Calculated properties

Al$_2$SSe$_2$ (Cm, monoclinic) / HSE06+D3(BJ) (remark: doubtful) / average electron effective mass 0.35 mₑ
Li2AcGaSe3S (Cm) / DFT-PBEsol / average electron effective mass 0.46 mₑ
LiAcPb2Se4 (I4/mmm) / DFT-PBEsol / average electron effective mass 0.12 mₑ
Cu$_2$MnS$_2$Se$_2$Ti (Fmm2, orthorhombic) / DFT-r2SCAN (remark: not the ground state; doubtful) / average electron effective mass 0.80 mₑ
GaAl6As5Sb2 (R3m) / DFT-r2SCAN / average electron effective mass 0.11 mₑ
NaSnAs (P3m1) / WC / average electron effective mass 0.22 mₑ
In4AlAs4Sb (R3m) / DFT-HSE06 / average electron effective mass 0.03 mₑ
Be4SeO3 (P-43m) / DFT-r2SCAN / average electron effective mass 0.44 mₑ
C$_3$Cd$_2$MgN$_6$ (C2/m, monoclinic) / DFT-PBEsol (remark: doubtful) / average electron effective mass 0.70 mₑ
CrMgO$_6$Sr$_2$ (I4/m, tetragonal) / DFT-r2SCAN (remark: doubtful) / average electron effective mass 1.00 mₑ
AuPSSe (P1, triclinic) / HSE12 / average electron effective mass 0.30 mₑ
AgI$_5$Li$_4$ (R3m, rhombohedral) / vdW-DF-C09 / average electron effective mass 0.34 mₑ
Be$_2$CdCsO$_4$Rb (Cm, monoclinic) / mTASK / average electron effective mass 0.52 mₑ
Mg$_5$S$_4$Se (C2/m, monoclinic) / DFT-r2SCAN (remark: doubtful) / average electron effective mass 0.34 mₑ
CdSnTe$_4$Zn$_2$ (I$\bar{4}$, tetragonal) / DFT-r2SCAN / average electron effective mass 0.23 mₑ
LaNbO$_6$Pb$_2$ (I4/m, tetragonal) / DFT-PBEsol / average electron effective mass 0.33 mₑ